crystal, case, theory, remark, result
bare (110)-oriented RuAl surface, "ordered monolayer of the phosphonic acid C11H23O3P (R-PO(OH)2 → RPO3H* + ½ H2, R = undec-10-enyl)", rev-vdW-DF2, "not checked against measurements; r2SCAN+rVV10's magnetism here may be an artefact; a small difference, which magnifies errors", "ΔE per added molecule (3.19 → 3.99 molecules/nm², ΔE < 0 favorable) -2.4 eV"
H–Ge(111) (one H on each surface Ge), "ordered monolayer of the alkyne C10H18 (Ge-H* + R-C≡CH → Ge-CH=CHR*, R = octyl)", r2SCAN+rVV10 on rev-vdW-DF2 geometries, "not checked against measurements; a small difference, which magnifies errors", "ΔE per added molecule (3.61 → 4.81 molecules/nm², ΔE < 0 favorable) -2.9 eV"